First-principles data

Formula  Space group  Case  Method  Remark  Result
dried amorphous SiO2, with strained, exposed Si and 1.4 free OH per nm²  -  reaction O-H* + SiHCl3 → O-SiHCl2* + HCl, 1.45 nm² cell  rev-vdW-DF2//r²SCAN+rVV10  not checked against measurements; one patch of a glass that a learned potential made; the slab has a lower form  reaction energy with the products still adsorbed, referenced to the separated reactants -0.71 eV; energy of the separated products relative to the separated reactants -0.48 eV; by-product desorption energy 0.23 eV
single Pd atom on freestanding pristine monolayer 1H-MoSe$_{2}$  -  -  HSE06+rVV10 on r²SCAN+rVV10 geometries  the same calculation in r2SCAN+rVV10 missed its lab check  binding energy at the most stable site, relative to the free atom (positive = bound) 2.07 eV; ΔE$_{TS}$ for atom permeation, referenced to the gas-phase atom 1.08 eV
amorphous-phase Si$_{4}$O$_{5}$N$_{2}$  -  reaction Si-O + H2O → Si-OH + H-O of one molecule with one Si-O bond, one typical bond, r = 1.62 Å, θ(Si–O–Si) = 124°, nearest neighbors of attacked Si: 3 O and 1 N, of leaving O: 2 Si  r²SCAN+rVV10  a learned potential made the glass  zero-point contribution to the precursor-state energy (referenced to the gas-phase molecule and pristine glass) 0.09 eV
gaseous MoH(NHSi(NH2)3)Cp2  -  -  ωB97X-D3(BJ)  -  magnitude of the dipole moment 2.13 D
Pca2₁ HfO$_{2}$ with 6.25% Ba on cation sites, compensated by vacancies on 3.12% of O sites  -  one Hf$_{30}$Ba$_{2}$O$_{62}$ quasi-random supercell as a single-domain (001) film, equibiaxial strain of +2%, Voigt axes set with 1 on the long axis and 3 on the polarization vector counted from the fluorite structure  r²SCAN+rVV10  not checked against measurements  piezoelectric tensor element e33 -2.12 C/m2; piezoelectric tensor element e31 -3.05 C/m2; piezoelectric tensor element e32 -2.31 C/m2; piezoelectric tensor element e15 -0.81 C/m2; piezoelectric tensor element e24 0.16 C/m2
intermetallic NiAl  Pm$\bar{3}$m  unsupported nanowire of diameter 1.71 nm with its axis along [100], made, modeled as a periodic Al$_{28}$Ni$_{28}$ cell of 56 atoms  RPBE on rescaled r²SCAN geometries  this method missed its lab check on elements' work functions  workfunction ϕ 4.37 eV
conversion of aqueous [Mn(NH$_{3}$)$_{2}$(H$_{2}$O)$_{4}$]²⁺ to [Mn(NH$_{3}$)$_{2}$(OH)(H$_{2}$O)$_{2}$]⁺ and H⁺ accompanied by loss of one H$_{2}$O  -  -  ωB97M-V/SMD//B3LYP-D4 with no outer waters and a literature proton hydration energy  this method missed its lab check; the method's mean absolute error on like measurements is 4.1 log units  pKa value at 25 °C 10.8; standard Gibbs free energy of reaction at 25 °C 61.8 kJ mol⁻¹
HI adsorbate on Mo(321)  -  -  rev-vdW-DF2  this method missed its lab check  E$_{ads}$ (negative if bound) -0.97 eV